Q: What does transition-state theory on rev-vdW-DF2//r2SCAN+rVV10 give for bis(ethylcyclopentadienyl)ruthenium adsorbed on a full inhibitor layer of tris(dimethylamino)(methyl)silane (bound by SiMe(NMe2)3 + H* → SiC5H15N2* + C2H7N; 1.4 per nm²) on non-crystalline SiO₂ with 4.1 surface OH groups per square nanometer (in-plane cell area 1.45 nm²) (remark: not checked against measurements; one patch of a glass that a learned potential made; the slab has a lower form; with estimated vibrations)?
A: The Arrhenius activation energy of molecular desorption (250 °C) is 0.70 eV, the log10 of the rate constant of molecular desorption in s⁻¹ (150 °C) is 9.9, the log10 of the rate constant of molecular desorption in s⁻¹ (250 °C) is 11.5 and the log10 of the rate constant of molecular desorption in s⁻¹ (350 °C) is 12.6.